DFT results

rev-vdW-DF2 gives N2H4 on NH-precovered Mo(321) (12.6 NH/nm²) (surface cell area 1.11 nm²) a shortest bond from adsorbate N to surface Mo of 2.23 Å, a N-H bond length within the adsorbate of 1.03 Å and a N-N bond length within the adsorbate of 1.56 Å.
HSE06 ΔSCF on r2SCAN geometries predicts that an In atom (with a share of the trapped electrons; neighbours O at 2.08, 2.15, 2.27 and 2.33 Å; nearest metal In at 2.83 Å; 1.94 Å from the defect) at an O vacancy (charge 0; the missing O was bonded to 2 In and 1 Ga; nearest metals In at 1.7 Å, In at 1.9 Å, Ga at 2.0 Å, In at 3.6 Å and In at 3.8 Å) in amorphous indium gallium oxide with an atomic In:Ga ratio of 2:1 (remark: not checked against measurements; a learned potential made the glass) has a core-level In 3d binding-energy shift (relative to its element's mean in the defect-free film) of -0.56 eV.